Simulation summary

Compound; Space group; System; Method; Remark; Mean atomic volume [Å^3/atom]
Zr₂Co₂Ag; Immm; +1.5% biaxial strain in the (001) plane; HSE06; doubtful: it relaxed to a cell whose proportions differ from the given one's by over 8%; 17.8